First-principles data

With r²SCAN-D4/SMD//B3LYP-D4, we obtain for the aqueous oxidation of the Si-Ge bond of SiH2(OH)-GeH3 (a cluster model of SiGe) by ClO⁻ (3 further explicit waters, etchant at 1 mol/L, one-step oxidation) (remark: this method missed its lab check) a ΔGRC relative to isolated reactants (T = 25 °C) of 11.3 kJ mol⁻¹, a Gibbs energy of the transition state relative to the separated reactants (Si-O forms, Ge-O forms, Si-Ge breaks and O-Cl breaks, 25 °C) of 31.4 kJ/mol and a ΔGPC relative to isolated reactants (T = 25 °C) of -419.0 kJ mol⁻¹.

Calculations on the cleavage of the Si–O bond in the Ti silicate model cluster SiF3-OTi(OH)3 by aqueous HF (associative pathway, 3 additional explicit waters, etchant concentration 1 mol/L) with ωB97M-V/C-PCM//B3LYP-D4 (remark: this method missed its lab check; includes the metal's uptake of water; the metal may hold too few waters; forms with a further bridge, which can be much lower, were left out) yield a ΔGRC relative to isolated reactants (T = 25 °C) of 12.1 kJ mol⁻¹, a Gibbs energy of activation Δ‡G for TS1 measured from the isolated reactants (formation of the Si-F bond, 25 °C) of 13.5 kJ mol⁻¹, a G_rel of the 1st intermediate (adduct, T = 25 °C, referenced to separated reactants) of -21.0 kJ mol⁻¹, a Gibbs free energy change from the isolated reactants to the second transition state (involving 2 H transfers) at 25 °C of 34.9 kJ mol⁻¹, a ΔG of the second intermediate vs. separated reactants (adduct, 25 °C) of 7.8 kJ mol⁻¹ and a relative Gibbs energy of the third transition state (Si-O bond formation, 25 °C, separated reactants = 0) of 2.1 kJ mol⁻¹.

With ωB97M-V/SMD//B3LYP-D4, we obtain for the NH3-facilitated splitting of the Si–N linkage of Si(NHSiH3)F2-NHSiH3 (a molecular model of silicon nitride) by water in aqueous media (associative pathway, 3 additional explicit waters, etchant concentration 1 mol/L) (remark: this method missed its lab check) a ΔGRC relative to isolated reactants (T = 25 °C) of 27.4 kJ mol⁻¹, a Gibbs free energy difference ΔG at 25 °C of transition state 1 (Si-O formation accompanied by H transfer) with respect to the sum of the isolated reactants of 37.3 kJ mol⁻¹, a G_rel of the 1st intermediate (adduct, T = 25 °C, referenced to separated reactants) of -20.3 kJ mol⁻¹, a Gibbs free energy of the second transition state (H transfer) relative to the separated reactants at 25 °C of 8.0 kJ mol⁻¹, a ΔG of the second intermediate vs. separated reactants (adduct, 25 °C) of -1.7 kJ mol⁻¹ and a ΔG(separated reactants → adduct IM3) at 25 °C of 16.1 kJ mol⁻¹.

Calculations on acidic Si–O hydrolysis (cluster: SiH(GeH3)2-OH, model for: SiGe, etchant: aq. H3O⁺) (associative pathway, 3 additional explicit waters, etchant concentration 1 mol/L) with ωB97M-V/SMD//B3LYP-D4 (remark: this method missed its lab check; probably too high, as the hydronium must stay beside the bond) yield a ΔGRC relative to isolated reactants (T = 25 °C) of 28.5 kJ mol⁻¹, a Gibbs free energy difference ΔG at 25 °C of transition state 1 (Si-O formation accompanied by H transfer) with respect to the sum of the isolated reactants of 54.3 kJ mol⁻¹, a relative Gibbs energy of the intermediate adduct (25 °C, separated reactants taken as zero) of 44.4 kJ mol⁻¹ and a relative Gibbs energy of TS2 (Si-O cleavage and H transfer, 25 °C, separated reactants = 0) of 54.1 kJ mol⁻¹.

Calculations on Si-H cleavage by NH2O⁻(aq) in SiH3-H (associative pathway, 3 additional explicit waters, etchant concentration 1 mol/L) with LC-ωPBE-D3(BJ)/SMD//B3LYP-D4 (remark: this method missed its lab check) yield a ΔGRC relative to isolated reactants (T = 25 °C) of 25.7 kJ mol⁻¹, a Gibbs free energy difference ΔG at 25 °C of transition state 1 (Si-O formation accompanied by H transfer) with respect to the sum of the isolated reactants of 41.9 kJ mol⁻¹, a relative Gibbs energy of the intermediate adduct (25 °C, separated reactants taken as zero) of 10.6 kJ mol⁻¹, a ΔG‡ of TS2 (Si–H scission with H transfer, 25 °C) measured from the separated reactants of 71.7 kJ mol⁻¹ and a ΔGPC relative to isolated reactants (T = 25 °C) of -58.5 kJ mol⁻¹.

Calculations on Si–Si bond rupture in aqueous medium with OH⁻ as the etching species (silicon represented by the cluster SiF3–Si(OH)3) (associative pathway, 3 additional explicit waters, etchant concentration 1 mol/L) with PBE0-D3(BJ)/SMD//B3LYP-D4 (remark: this method missed its lab check) yield a ΔGRC relative to isolated reactants (T = 25 °C) of -35.9 kJ mol⁻¹, a ΔG_TS1 vs. isolated reactants (Si–O bond making plus 2 H transfers, T = 25 °C) of -17.8 kJ mol⁻¹, a relative Gibbs energy of the intermediate adduct (25 °C, separated reactants taken as zero) of -71.8 kJ mol⁻¹, a ΔG‡ measured from the separated reactants at 25 °C (TS2: Si–Si scission and H transfer) of 21.3 kJ mol⁻¹ and a ΔGPC relative to isolated reactants (T = 25 °C) of -189.8 kJ mol⁻¹.

Calculations on the aqueous-phase H2O2/NH3 oxidation of the Si–Si bond in a SiF3-SiH3 cluster representing silicon (1 mol dm⁻³ preassociated etchant, 3 further water molecules treated explicitly, oxidation in more than one elementary step) with ωB97M-V/SMD//B3LYP-D4 (remark: this method missed its lab check) yield a ΔGRC relative to isolated reactants (T = 25 °C) of 27.8 kJ mol⁻¹, a Gibbs energy of activation Δ‡G for TS1 measured from the isolated reactants (formation of the Si-O bond, 25 °C) of 33.1 kJ mol⁻¹, a G_rel of the 1st intermediate (adduct, T = 25 °C, referenced to separated reactants) of 29.7 kJ mol⁻¹, a ΔG of the second intermediate vs. separated reactants (adduct, 25 °C) of -20.2 kJ mol⁻¹, a ΔG of TS3 relative to separated reactants (Si–O formation, Si–Si and O–O scission, H transfer, 25 °C) of 17.5 kJ mol⁻¹ and a ΔGPC relative to isolated reactants (T = 25 °C) of -575.6 kJ mol⁻¹.

With ωB97M-V/C-PCM//B3LYP-D4, we obtain for Si-Si cleavage by HF2⁻(aq) in silicon modeled as the SiH3-SiH3 cluster (associative pathway, 2 additional explicit waters, etchant concentration 1 mol/L) (remark: this method missed its lab check) a ΔGRC relative to isolated reactants (T = 25 °C) of 32.4 kJ mol⁻¹, a Gibbs energy of activation Δ‡G for TS1 measured from the isolated reactants (formation of the Si-F bond, 25 °C) of 65.5 kJ mol⁻¹, a G_rel of the 1st intermediate (adduct, T = 25 °C, referenced to separated reactants) of 60.0 kJ mol⁻¹, a ΔG of the second intermediate vs. separated reactants (bond broken, new group bound to the center, 25 °C) of 88.3 kJ mol⁻¹, a ΔG‡(TS3) relative to separated reactants (Si–F formation + 3 H transfers, 25 °C) of 94.3 kJ mol⁻¹ and a ΔGPC relative to isolated reactants (T = 25 °C) of -78.3 kJ mol⁻¹.

Calculations on the aqueous cleavage of the Si-N bond of SiF3-N(CH3)SiH3 (a cluster model of SiCN) by F⁻ (3 further explicit waters, etchant at 1 mol/L, associative path) with r²SCAN-D4/SMD//B3LYP-D4 (remark: this method missed its lab check) yield a ΔGRC relative to isolated reactants (T = 25 °C) of 33.2 kJ mol⁻¹, a G_rel of the 1st intermediate (adduct, T = 25 °C, referenced to separated reactants) of -21.8 kJ mol⁻¹, a ΔG of TS2 vs. separated reactants (Si–O formation, 25 °C) of 9.6 kJ mol⁻¹, a ΔG of the second intermediate vs. separated reactants (adduct, 25 °C) of 3.7 kJ mol⁻¹, a Gibbs energy ΔG of transition state 3 (involving 2 hydrogen transfers) at 25 °C referenced to the reactants at infinite separation of -0.3 kJ mol⁻¹ and a ΔG(separated reactants → adduct IM3) at 25 °C of -57.2 kJ mol⁻¹.

Calculations on Si-Ge bond oxidation in an aqueous medium with ClO⁻ as the oxidant (SiGe represented by a SiH(GeH3)(OH)-GeH3 cluster) (oxidation by a one-step mechanism, 1 mol dm⁻³ etchant, 3 explicit water molecules added) with ωB97M-V/C-PCM//B3LYP-D4 (remark: this method missed its lab check) yield a ΔGRC relative to isolated reactants (T = 25 °C) of 21.5 kJ mol⁻¹, a Gibbs energy of the transition state relative to the separated reactants (Si-O forms, Ge-O forms, Si-Ge breaks and O-Cl breaks, 25 °C) of 36.6 kJ/mol and a ΔGPC relative to isolated reactants (T = 25 °C) of -424.7 kJ mol⁻¹.

Calculations on the aqueous cleavage of the Si-H bond of Si(SiH3)F2-H (a cluster model of silicon) by OH⁻ with N(CH3)4⁺ (3 further explicit waters, etchant at 1 mol/L, its parts already together, associative path) with ωB97M-V/SMD//B3LYP-D4 (remark: this method missed its lab check) yield a ΔGRC relative to isolated reactants (T = 25 °C) of 27.0 kJ mol⁻¹, a G_rel of the 1st intermediate (adduct, T = 25 °C, referenced to separated reactants) of -63.9 kJ mol⁻¹, a ΔG of the second intermediate vs. separated reactants (bond broken, new group bound to the center, 25 °C) of 2.1 kJ mol⁻¹ and a ΔGPC relative to isolated reactants (T = 25 °C) of -149.9 kJ mol⁻¹.

With ωB97M-V/C-PCM//B3LYP-D4, we obtain for the OH⁻-induced splitting of the Si–Si linkage in SiH(OH)2-SiH3 (a molecular model of silicon) in water with N(CH3)4⁺ present (3 extra explicit H2O, [preassociated etchant] = 1 M, associative mechanism) (remark: this method missed its lab check) a ΔGRC relative to isolated reactants (T = 25 °C) of -32.3 kJ mol⁻¹, a G_rel of the 1st intermediate (adduct, T = 25 °C, referenced to separated reactants) of -4.7 kJ mol⁻¹, a G(TS2) − G(separated reactants) for the Si–Si bond-breaking step at 25 °C of -1.9 kJ mol⁻¹, a ΔG of the second intermediate vs. separated reactants (bond broken, new group bound to the center, 25 °C) of -49.5 kJ mol⁻¹, a ΔG(TS3, H transfer) vs. separated reactants at 25 °C of -40.5 kJ mol⁻¹ and a ΔGPC relative to isolated reactants (T = 25 °C) of -139.5 kJ mol⁻¹.